Simulation summary

C (carbon) (space group Fd-3m), substitutional fluorine, charge state -2, C1 symmetry / PBEsol at r2SCAN's lattice / F–C bond length at the defect 1.319 Å
fluorinated (001) surface of monoclinic HfO2 with a bridging F coverage of 7.6 nm⁻², F atom (bonded to C, and to Hf of the surface) of intact adsorbed hexafluoroacetylacetone (enol), coverage 0.95 × 10¹⁴ cm⁻² / r2SCAN+rVV10 (remark: one of several forms of this termination; the surface is metastable, as it has a lower form; at best metastable, as a reacted form is lower) / F-C bond distance 1.42 Å / adsorbate–surface F–Hf bond length 2.41 Å / perpendicular height above the outermost heavy atom of the adsorbate-free substrate 1.1 Å
Ge(100)-(2×1), with one OH and one H on each dimer, and every OH on the same side of the row, F atom (in C5H2F6O2; bonded to C; one of 6 alike) of reacted hexafluoroacetylacetone (enol) (turned into C5H3F6O3 (with OH from the slab, on Ge)), coverage 0.78 per nm² / r2SCAN+rVV10 (remark: other products may be lower) / F-C bond distance 1.34 Å / perpendicular height above the outermost heavy atom of the adsorbate-free substrate 1.2 Å
hydroxylated monoclinic ZrO2(-111), with 4.5 bridging OH per nm², F atom (bonded to C; one of 2 alike) of intact adsorbed CHF3, coverage 0.75 per nm² / r2SCAN+rVV10 / F-C bond distance 1.33 Å / perpendicular height above the outermost heavy atom of the adsorbate-free substrate 2.9 Å